Q: What does PBE give for GeO6SnZn2 (R3) (at 4 GPa)?
A: The computed band gap is 1.79 eV.